Simulation summary

With r2SCAN+rVV10, we obtain for a rutile TiO₂ supercell (8 formula units) with 1 Si substituting for Ti (Cm phase under (110) epitaxial strain to match MoO₂) (remark: not checked against measurements; for one orientation of the dopants) an average Ti–ligand bond length of 1.921 Å, a min. Ti bond length of 1.791 Å, a Ti effective coordination number of 5.4, a largest deviation of Ti from its ideal lattice site of 0.28 Å, an average Si–ligand bond length of 1.738 Å and a min. Si bond length of 1.697 Å. With r2SCAN+rVV10, we obtain for an anatase TiO₂ supercell of 8 formula units with 1 Ti replaced by Dy and 1 H added interstitially (most stable of the configurations tested, unstressed, P1 space group) (remark: not checked against measurements) an average Ti–ligand bond length of 1.940 Å, a min. Ti bond length of 1.842 Å, a Ti effective coordination number of 5.7, a largest deviation of Ti from its ideal lattice site of 0.27 Å, an average Dy–ligand bond length of 2.216 Å and a min. Dy bond length of 2.127 Å. Calculations on TiO₂ in its rutile form (orthorhombic Imma film, (110) orientation, biaxial strain of -0.5%) with r2SCAN+rVV10 (remark: not checked against measurements; its symmetry isn't settled) yield an average Ti–ligand bond length of 1.948 Å, a min. Ti bond length of 1.932 Å, a Ti effective coordination number of 6, a largest deviation of Ti from its ideal lattice site of 0.03 Å and a largest deviation of O from its ideal lattice site of 0.01 Å. With r2SCAN+rVV10, we obtain for an anatase TiO₂ supercell of 8 formula units with 1 Ti replaced by Er and 1 H added interstitially (lowest in energy of the arrangements tried, relaxed to σij = 0, Cm space group) (remark: not checked against measurements) an average Ti–ligand bond length of 1.940 Å, a min. Ti bond length of 1.848 Å, a Ti effective coordination number of 5.7, a largest deviation of Ti from its ideal lattice site of 0.25 Å, an average Er–ligand bond length of 2.188 Å and a min. Er bond length of 2.103 Å.